Simulation summary

* Rb2TlBiBr6 (space group P21/c): r²SCAN+rVV10 Bi 6s-band center vs. VBM (occupied states) -10.03 eV, Bi 6p orbital occupancy per atom 2.0, Br 4p orbital occupancy per atom 5.5, Br 4p-band center vs. VBM (occupied states) -2.06 eV
* Ta2Mo3 (space group R-3m): r2SCAN real part of the dielectric function at 633 nm 0.93, imaginary part of the relative permittivity at 633 nm 26